According to r2SCAN, AgPtF5 (space group C2/c) has a ΔHf of -1.42 eV per atom. According to r2SCAN, Sr2Ag15Zn2 (space group R-3m) has a magnitude of CQ(Zn) of 0.470 MHz and a highest NQR transition frequency for Zn of 0.141 MHz. According to r2SCAN+rVV10, C7H5NO3S (space group P21/c) has an avg. Bader charge (C) of 0.18 e, an avg. Bader charge (H) of 0.20 e, an avg. Bader charge (O) of -1.31 e, an avg. Bader charge (N) of -1.47 e and an avg. Bader charge (S) of 3.13 e. At the HSE06 level, CmOI (space group P4/nmm) shows a computed minimum vertical gap between the valence and conduction bands of 4.48 eV and a computed Eg (with SOC) of 4.14 eV. At the r2SCAN level, Pd8Cu2Sn (space group C2/m) shows a ΔHf of -0.23 eV per atom. According to r2SCAN, Fe4Rh3Pt2 (space group C2/m) has a magnitude of the Fe spin magnetic moment with spin-orbit coupling of 3.34 μB, a magnitude of the Rh spin magnetic moment with spin-orbit coupling of 0.85 μB, a magnitude of the Pt spin magnetic moment with spin-orbit coupling of 0.47 μB and a net spin magnetisation including spin-orbit coupling of 16.38 μB per formula unit. According to r2SCAN+rVV10, C12H22BN (space group P21) has an energy above hull (E_hull) of 146 meV/atom, a cohesive energy per atom of 4.43 eV per atom and a density of 1.21 g/cm^3. At the HSE06 level, CrSn4Se8 (space group R-3m) shows a computed band gap Eg of 0.00 eV. At the r2SCAN+rVV10 level, La6Si2Te3Se (space group C2/m) shows a worst-axis resistivity scaling figure of merit ρ0 × λ of 34.3 ×10⁻¹⁶ Ω m². At the r2SCAN level, Ca12Cu5In (space group Immm) shows a worst-axis resistivity scaling figure of merit ρ0 × λ of 40.0 ×10⁻¹⁶ Ω m². At the r2SCAN level, TiFeAl5 (space group P4/mmm) shows a cell volume per atom of 15.3 Å³/atom. According to r2SCAN+U, Cs2Mg3VF12 (space group C2/m) has a nearest-neighbour bond length d(V–F) of 1.84 angstrom, a nearest-neighbour bond length d(Mg–F) of 1.94 angstrom and a nearest-neighbour bond length d(Cs–F) of 3.04 angstrom. At the r2SCAN+SOC level, C12H14BrNO2 (space group P21) shows a valence-band spin splitting of 2 meV and a spin splitting of the conduction band of 0.00 meV. At the r2SCAN+rVV10 level, BaPt2BiSb (space group P21/m) shows a position of the reflectivity dip of 480 nm and a R_min at the reflectivity dip of 35 %. According to r2SCAN, La4Co2Zn3 (space group P2/m) (remark: metallic, and in good metals electrons carry most of the heat) has a K/μ of 2.20, a speed of sound (longitudinal) of 3.39 km/s, a sound velocity vT (shear mode) of 1.80 km/s, an average sound speed v_avg of 2.01 km/s, a θ_Debye of 209 K and an amorphous limit of the lattice thermal conductivity of 0.47 W/mK. According to r2SCAN+rVV10, Ag3SnCl7 (space group Cm) has an energy offset between the first and second valence bands of 0.27 eV.